Computed values

uncovered (111) face of iridium, C atom (in CH3; bonded to 3 H, and to Ir of the surface) of the adsorbed product of the step NMe2* → NMe* + CH3* (earlier: NMe2 is adsorbed alone), adsorption density 0.98 nm⁻² | RPBE ΔSCF on r²SCAN+rVV10 geometries (remark: its lab check passed, but had no case like this; the product may have lower forms) | C 1s core-level binding energy relative to E_F (calibrated against one experimental peak): 282.83 eV
uncovered (0001) face of ruthenium, C atom (in C2H5; bonded to 3 H and C; one of 2 alike) of the adsorbed product of the step ZnEt* → Zn* + Et* (earlier: ZnEt2 dissociates at its bond to Et), adsorption density 0.99 nm⁻² | r²SCAN ΔSCF on r²SCAN+rVV10 geometries (remark: its lab check passed, but had no case like this; the product may have lower forms) | C 1s core-level binding energy relative to E_F (calibrated against one experimental peak): 284.65 eV
uncovered (110) face of molybdenum, C atom (bonded to H and 2 C, and to 3 Mo of the surface) of intact adsorbed HfCp2Me2, adsorption density 0.89 nm⁻² | PBEsol ΔSCF on r²SCAN+rVV10 geometries (remark: its lab check passed, but had no case like this; partly dissociated, with a bond stretched by over 18%; at best metastable, as a reacted form is lower) | C 1s core-level binding energy relative to E_F (calibrated against one experimental peak): 285.01 eV
amorphous SiO2 surface at a coverage of 4.1 OH per nm², C atom (in C3H9HfNO; bonded to 3 H and N) of the adsorbed product of the step (O)2Hf(NEtMe)2* + H2O → (O)2Hf(NEtMe)(OH)* + HNEtMe (earlier: Hf(NEtMe)4 binds at O-H and loses NEtMe as HNEtMe, then the grafted group loses NEtMe as HNEtMe to another O-H), adsorption density 0.69 nm⁻² | HSE06 ΔSCF on r²SCAN+rVV10 geometries (remark: its lab check passed, but had no case like this; one small patch, and a learned potential made the glass; the surface is metastable, as it has a lower form; the product may have lower forms) | C 1s core-electron binding energy (CEBE) from the adsorbate-free substrate's vacuum level on a scale anchored to one measured line: 290.97 eV
hydroxylated (-111) surface of monoclinic HfO2 with 2.3 terminal and 2.3 bridging OH groups per nm², C atom (bonded to 3 H and In; one of 2 alike) of intact adsorbed InMe3, adsorption density 0.76 nm⁻² | r²SCAN ΔSCF on r²SCAN+rVV10 geometries (remark: its lab check passed, but had no case like this) | C 1s core-electron binding energy (CEBE) from the adsorbate-free substrate's vacuum level on a scale anchored to one measured line: 288.71 eV
gaseous (N,N'-diisopropylacetamidinato)copper dimer ([Cu(iPr-amd)]2), C atom (bonded to 3 H and C; C-C 1.53 Å; one of 8 alike), single molecule in vacuum | RPBE ΔSCF on r²SCAN+rVV10 geometries (remark: its lab check passed, but lacked some of these elements) | C 1s CEBE (vs. vacuum, calibrated to one measured line): 289.84 eV | ΔBE(C 1s) vs. gas-phase CH4 (reference C bonded to 4 H): -1.00 eV
bare NiSi(010), in the setting Pnma, whose b is the shortest axis, C atom (bonded to H and 2 O, and to Si of the surface) of intact adsorbed HCOOH, coverage 0.89 per nm² | PBEsol ΔSCF on r²SCAN+rVV10 geometries (remark: its lab check passed, but had no case like this; the thin slab distorts; the surface is metastable, as it has a lower form) | C 1s core-level binding energy relative to E_F (calibrated against one experimental peak): 286.80 eV
amorphous InGaZnO4 surface at a coverage of 6.9 OH per nm², C atom (bonded to H and 2 C, and to Ga of the surface) of intact adsorbed InCp, adsorption density 0.86 nm⁻² | HSE06 ΔSCF on r²SCAN+rVV10 geometries (remark: its lab check passed, but had no case like this; one small patch, and a learned potential made the glass; the surface is metastable, as it has a lower form; partly dissociated, with a bond stretched by over 18%) | C 1s core-electron binding energy (CEBE) from the adsorbate-free substrate's vacuum level on a scale anchored to one measured line: 288.66 eV